DFT results

optB88-vdW//rev-vdW-DF2 run on Pt(CH2CHCH2)(CH2CHCH)* on Si-terminated PtSi(011) (setting with b < a < c) (remark: the same calculation in rev-vdW-DF2 missed its lab check) finished: formation energy relative to Pt(s), CH4(g) and H2(g) = 4.04 eV
HISS run on an interstitial O2 molecule in amorphous InGaZnO4, mean over sites beside voids, Fermi level at the conduction band minimum, against O2 gas (remark: a learned potential made the glass; not checked against measurements, and a related check on crystals missed; without dispersion) finished: E_f (q = 0) = 0.94 eV, E_f (q = -1) = -0.36 eV, E_f (q = -2) = -1.16 eV
r²SCAN+rVV10//rev-vdW-DF2 run on SiHI2/NiSi2(111) (Si-terminated) (remark: the same calculation in rev-vdW-DF2 missed its lab check) finished: formation energy taking HI(g), SiH4(g) and H2(g) as reference states = -2.60 eV
optB88-vdW//rev-vdW-DF2 run on atomic Si adsorbed on Ni/Si-terminated NiSi(111) precovered with 7.8 O per nm², supercell area of 1.16 nm² (remark: the same calculation in rev-vdW-DF2 missed its lab check on clean surfaces; the surface itself rearranges; the layer rearranges into a lower form than its reference; the layer has a lower arrangement that the search missed; the search may have missed a lower arrangement of the layer) finished: formation energy relative to SiH4(g) and H2(g) = -0.63 eV, ΔE_ads relative to the clean surface (positive = weaker adsorption) = -0.11 eV
HSE06 run on F on O's site in amorphous Ga-Zn oxide (Ga:Zn = 5:1), at an O site originally bonded to Ga at 1.79 Å, Ga at 1.88 Å, Ga at 1.91 Å, Fermi level at the conduction band minimum, against ½F2 and ½O2 (remark: a learned potential made the glass; not checked against measurements; one site in one model) finished: E_f (q = +1) = 1.00 eV, E_f (q = -1) = -0.35 eV
r2SCAN run on substitutional chlorine impurity (Cl_O) in amorphous In-Ga-Zn-O of composition In:Ga:Zn = 1:3:2, relative to half a molecule each of Cl2 and O2, electron chemical potential at the CBM, O site with original nearest neighbours Ga at 1.82, 1.88 Å and Zn at 1.94 Å (remark: a learned potential made the glass; not checked against measurements; one site in one model; the ion has left its site, so it's more like an interstitial near a neutral vacancy) finished: E_f (q = -1) = 2.98 eV
optB88-vdW//rev-vdW-DF2 run on atomic C on CO-precovered Ru(0001) (5.9 CO/nm²), supercell area of 1.02 nm² (remark: the same calculation in rev-vdW-DF2 missed its lab check on clean surfaces) finished: formation energy relative to CH4(g) and H2(g) = 1.30 eV, ΔE_ads relative to the clean surface (positive = weaker adsorption) = 0.15 eV
r²SCAN+rVV10//rev-vdW-DF2 run on Mo(OH)Cl2 adsorbed on the Mo/N-terminated (001) surface of β-Mo2N (remark: the same calculation in rev-vdW-DF2 missed its lab check; some starts fell apart, so it may be short-lived) finished: formation energy relative to Mo(s), HCl(g), H2O(g) and H2(g) = -4.27 eV